{"compound": "Nb3Se4", "space_group": "P6_3/m", "system": "substitutional lanthanum impurity at the niobium site, substituted fraction x = 1/12", "method": "HSE06 hybrid DFT", "average DOS within approximately ±0.4 eV of the Fermi level [states/eV per atom]": 0.207}